First-principles data

ordered GeS0.4Se0.2Te0.4 in P1, neutral germanium-on-selenium antisite, 50-atom supercell, referenced to the pure elements
functional: DFT-HSE06
remark: doubtful: it includes the strain energy of another functional's geometry
E_form: 1.65 eV

Cs2PbPdCl6 (cesium lead palladium chloride) in Fm-3m, neutral chlorine monovacancy, 40-atom supercell, referenced to the pure elements
functional: DFT-r2SCAN
E_form: 1.42 eV

Mg3MnO4 (magnesium manganese oxide) in Cmmm, neutral manganese monovacancy, 32-atom supercell, referenced to the pure elements
functional: r2SCAN+rVV10
E_form: 2.07 eV

Zr2PbC in P63/mmc, neutral Pb vacancy, 32-atom cell, from the pure elements
functional: MACE-MPA-0 (machine-learned potential)
E_form: 1.56 eV

TiTaSi (titanium tantalum silicide) in P31m, neutral titanium-on-tantalum antisite, 27-atom supercell, referenced to the pure elements
functional: DFT-HSE06
remark: doubtful: it includes the strain energy of another functional's geometry
E_form: -0.35 eV

V2Pt3Se5Te5 in P1, neutral Pt interstitial, 30-atom cell, from the pure elements
functional: MACE-MPA-0 (machine-learned potential)
remark: doubtful: it includes the strain energy of another functional's geometry
E_form: 1.05 eV

La6AlBi in P4/mmm, neutral Bi vacancy, 32-atom cell, from the pure elements
functional: DFT-HSE06
remark: doubtful: it includes the strain energy of another functional's geometry
E_form: 3.92 eV

TaNb2WSe8 (tantalum niobium tungsten selenide) in Pmm2, neutral tungsten-on-tantalum antisite, 48-atom supercell, referenced to the pure elements
functional: PET-OMAD-S (machine-learned potential)
remark: doubtful: it includes the strain energy of another functional's geometry
E_form: 0.76 eV

Ba2Rh3PdSb4 (barium rhodium palladium antimonide) in P-4m2, neutral antimony monovacancy (site 3 of 3), 30-atom supercell, referenced to the pure elements
functional: DFT-HSE06
remark: doubtful: it includes the strain energy of another functional's geometry
E_form: 2.14 eV

In3Ga4AsSb6 in Cm, neutral indium monovacancy (site 1 of 3), 42-atom supercell, referenced to the pure elements
functional: SevenNet-0 (machine-learned potential)
E_form: 0.88 eV

intermetallic La2AuGa7 in P-4m2, neutral lanthanum monovacancy, 30-atom supercell, referenced to the pure elements
functional: DFT-HSE06
remark: doubtful: it includes the strain energy of another functional's geometry
E_form: 3.82 eV

Ba3MgTaNbO9 in P3m1, neutral oxygen monovacancy (next to 1 Mg and 1 Ta), 30-atom supercell, referenced to the pure elements
functional: r2SCAN+D3(BJ)
remark: doubtful: it includes the strain energy of another functional's geometry
E_form: 6.94 eV

Ga5AlP2As4 in Pmm2, neutral arsenic-on-gallium antisite (site 4 of 5), 24-atom supercell, referenced to the pure elements
functional: PET-OMAD-S+D3(BJ) (machine-learned potential)
E_form: 2.12 eV

Ag2ZnGeTe4 in I-42m, neutral zinc-on-germanium antisite, 32-atom supercell, referenced to the pure elements
functional: PET-MAD-S 1.6 (machine-learned potential)
E_form: -0.61 eV

intermetallic Nb3Mo2 in I4/mmm, neutral niobium monovacancy (14-fold site), 25-atom host supercell, Mo-rich regime
functional: DFT-r2SCAN
E_form: 3.93 eV

TlGe3SbTe5 in Cm, neutral Tl interstitial, 30-atom cell, from the pure elements
functional: DFT-r2SCAN
E_form: 1.08 eV

intermetallic NbPd6Cu in P4/mmm, neutral copper-on-niobium antisite, 32-atom supercell, referenced to the pure elements
functional: N12
remark: doubtful: it includes the strain energy of another functional's geometry
E_form: 1.91 eV

ordered Sn0.25Ge0.375Si0.375 in Amm2, neutral germanium-on-tin antisite, 32-atom supercell, referenced to the pure elements
functional: MACE-MPA-0 (machine-learned potential)
E_form: -0.18 eV

intermetallic La14YAl in P4/mmm, neutral lanthanum monovacancy (site 3 of 5), 32-atom supercell, referenced to the pure elements
functional: mBEEF
remark: doubtful: it includes the strain energy of another functional's geometry
E_form: 1.40 eV

ordered Hf2BiAs0.5P0.5 in P-3m1, neutral phosphorus self-interstitial, 32-atom supercell, referenced to the pure elements
functional: DFT (LDA)
remark: doubtful: it includes the strain energy of another functional's geometry
E_form: 2.10 eV

InAlAsSb in P3m1, neutral Al vacancy, 36-atom cell, from the pure elements
functional: DFT-r2SCAN
remark: doubtful
E_form: 3.06 eV

intermetallic Mg3Au12In in P4/mmm, neutral gold-on-magnesium antisite (site 1 of 2), 32-atom supercell, referenced to the pure elements
functional: SG4
remark: doubtful: it includes the strain energy of another functional's geometry
E_form: 1.51 eV

intermetallic Nb2Cr3Al in R-3m, neutral niobium-on-aluminum antisite, 24-atom supercell, referenced to the pure elements
functional: DFT-r2SCAN
E_form: 1.71 eV

Cd2Zn2S3Se in Fmm2, neutral S interstitial, 32-atom cell, from the pure elements
functional: DFT-PBEsol
E_form: 1.42 eV

intermetallic MgLaCuZn in F-43m, neutral magnesium monovacancy, 32-atom supercell, referenced to the pure elements
functional: DFT-r2SCAN
remark: doubtful
E_form: 1.69 eV

intermetallic PdCu6 in R-3m, neutral palladium monovacancy, 28-atom host supercell, Cu-rich regime
functional: DFT-HSE06
remark: doubtful: it includes the strain energy of another functional's geometry
E_form: 0.75 eV

ordered In0.5Ga0.5P0.5Sb0.5 in I212121, neutral phosphorus monovacancy, 32-atom supercell, referenced to the pure elements
functional: PET-MAD-S 1.6+D3(BJ) (machine-learned potential)
E_form: 2.71 eV

intermetallic TiIr4Zn2Ga in P4/mmm, neutral gallium monovacancy, 32-atom supercell, referenced to the pure elements
functional: DFT-PBEsol
E_form: 3.64 eV

Ti3Nb3C2N4 in Pm, neutral carbon monovacancy (next to 4 Nb and 2 Ti), 24-atom supercell, referenced to the pure elements
functional: BEEF-vdW
remark: doubtful: it includes the strain energy of another functional's geometry
E_form: 0.31 eV

In7AlPAs7 in Pmm2, neutral As vacancy (site 2 of 7), 32-atom cell, from the pure elements
functional: vdW-DF-cx
remark: doubtful: it includes the strain energy of another functional's geometry
E_form: 1.85 eV

PbMn2I6 (lead manganese iodide) in C2/m, neutral lead-on-iodine antisite (next to 1 Mn and 2 Pb), 36-atom supercell, referenced to the pure elements
functional: DFT (LDA)
remark: doubtful: it includes the strain energy of another functional's geometry
E_form: 3.33 eV

LaY3O6 (lanthanum yttrium oxide) in R3, neutral lithium at an interstitial site, 30-atom supercell, referenced to the pure elements
functional: MACE-MPA-0 (machine-learned potential)
E_form: 0.30 eV